rev-vdW-DF2 predicts that VNiSi (F-43m, no. 216) has a DOS within ~0.2 eV of EF of 1.342 states/eV per atom, an average vF of 1.428 10⁵ m/s, a spin polarisation in the vicinity of the Fermi level of 76.79 % and a largest local spin magnetic moment μ_spin of 0.730 Bohr magnetons.
r²SCAN predicts that CdLiBi (P4/nmm, no. 129) has a mean atomic volume of 23.7 A^3/atom.